formula  space group  case  method  strain normal to the plane (at 15.8% shear strain) [%]  strain normal to the plane (at 17.5% shear strain) [%]
P  Cmce  black phosphorus structure, a < c < b, shear on (010) along [101], other stresses relaxed  r²SCAN+rVV10  1.5  1.8